| crystal | system | method | remark | log10 kf (kf in s⁻¹, ZPE-corrected) at 125 °C | log10 kf (kf in s⁻¹, ZPE-corrected) at 400 °C | base-10 logarithm of the reverse rate constant (s⁻¹) including zero-point energy at 125 °C | base-10 logarithm of the reverse rate constant (s⁻¹) including zero-point energy at 400 °C |
|---|---|---|---|---|---|---|---|
| Ge3≡Ge• dangling bond near the GeO2/Ge(001) interface | 0.9 Å into the Ge from interface 1, total charge 0, reaction: Ge-F + H2O → Ge-OH + HF | r2SCAN+rVV10 + transition-state theory with a kT/h prefactor | one path at one site in one model; HSE06 and r2SCAN have different tops; not checked against measurements | 1.3 | 6.3 | 3.9 | 7.8 |
| V_O near the interface of SiO2 on Si0.5Ge0.5(001), Si0.5Ge0.5 lattice-matched in plane to Si | 0.9 Å into the Si0.5Ge0.5 from interface 1, total charge 0, reaction: among the atoms of Si-Si + NH3, a step that breaks N-H and forms Si-H | HSE06 + transition-state theory with a kT/h prefactor | one path at one site in one model; a more direct path may be much lower; not checked against measurements | 9.7 | 11.2 | 3.4 | 7.5 |